Computed values

Calculations on neutral antisite Ca on the Bi sublattice in Ca4PtBiO (space group I4mm, No. 107) (35-atom supercell, referenced to the pure elements) with vdW-DF2 (remark: doubtful: it includes the strain energy of another functional's geometry) yield a ΔEf of 4.89 eV.

Calculations on a neutral vacancy on the As sublattice (site 1 of 2) in TaNb5As2P4 (space group P1, No. 1) (48-atom supercell, referenced to the pure elements) with HSE06 (remark: doubtful: it includes the strain energy of another functional's geometry) yield a ΔEf of 4.32 eV.

Calculations on a neutral As vacancy in Ba4Au2AsP (space group P2/m) (32-atom cell, from the pure elements) with BEEF-vdW (remark: doubtful: it includes the strain energy of another functional's geometry) yield a ΔEf of 2.56 eV.

With r2SCAN, we obtain for a neutral vacancy on the Ga sublattice (5-fold site) in La2CuZn4Ga3 (space group P-4m2, No. 115) (30-atom supercell, referenced to the pure elements) a ΔEf of 2.00 eV.

With MS2, we obtain for a neutral vacancy on the Ca sublattice (next to 2 Ca and 6 Mg) in Ca4Mg3 (space group R-3, No. 148) (in the calcium-rich limit, using a cell of 28 atoms) (remark: doubtful: it includes the strain energy of another functional's geometry) a ΔEf of 0.84 eV.

With r2SCAN+rVV10, we obtain for a neutral O interstitial in NbFeB4 (space group P6/mmm) (24-atom cell, from the pure elements) a ΔEf of 3.90 eV.

Calculations on a neutral vacancy on the Si sublattice (site 6 of 6) in ordered Sn0.3Ge0.1Si0.6 (space group Cm, No. 8) (30-atom supercell, referenced to the pure elements) with HSE06 (remark: doubtful: it includes the strain energy of another functional's geometry) yield a ΔEf of 2.21 eV.

With PBEsol, we obtain for neutral antisite Sn on the Nb sublattice in Heusler NbNi2Sn (32-atom supercell, referenced to the pure elements) a ΔEf of 0.91 eV.

With rev-vdW-DF2, we obtain for a neutral S vacancy (next to 3 In and 1 Zn) in ZnIn2S4 (space group P63mc) (42-atom cell, from the pure elements) a ΔEf of 1.80 eV.

Calculations on a neutral Al vacancy (next to 9 Al and 3 Ni) in NiCuAl2 (space group Cm) (36-atom cell, from the pure elements) with LDA (remark: doubtful: it includes the strain energy of another functional's geometry) yield a ΔEf of 1.72 eV.

Calculations on a neutral vacancy on the Pt sublattice (site 1 of 3) in Sr2Pt4PdGa3 (space group P-4m2, No. 115) (30-atom supercell, referenced to the pure elements) with r2SCAN yield a ΔEf of 1.85 eV.

Calculations on neutral antisite Pd on the Sn sublattice (site 3 of 3) in Sr2Pd3InSn4 (space group P-4m2, No. 115) (30-atom supercell, referenced to the pure elements) with PBEsol yield a ΔEf of 0.69 eV.